First-principles data

the Y$_{5}$Ru$_{2}$ (311) surface (C2/c, monoclinic) was studied in r2SCAN meta-GGA, where its work function Φ equals 2.7 eV.